Simulation summary

MgAg2SnSe4 [I-42m], +1% biaxial strain in the (100) plane / r2SCAN meta-GGA / calculated min. direct gap 0.431 eV
Hg1 Pb3 S1 Te3 [R3m] / PET-OMAD-S (machine-learned potential) / ΔEf -0.31 eV atom⁻¹
Ba2 Bi2 S5 [C2/m] / DSH / calculated band gap 2.27 eV
Al3 Pt1 [Cmcm] / r2SCAN meta-GGA / cell volume per atom 14.9 A^3/atom
As2 S1 Te2 [R-3m], at 4 gigapascals / GW (G0W0 from HSE06) / calculated min. direct gap 0.628 eV
Al1 Na1 Se2 [C2/c] / HISS (remark: without LO-TO splitting) / highest Γ-point phonon frequency 438 1/cm
ordered Cd0.5Hg0.5O [R-3m] / DD-RSH-CAM / calculated min. direct gap 2.897 eV
Ge2 V2 Y1 [I4/mmm] / HSE06 hybrid DFT / lowest ω_opt(Γ) (< 0 if imaginary) 132.9 1/cm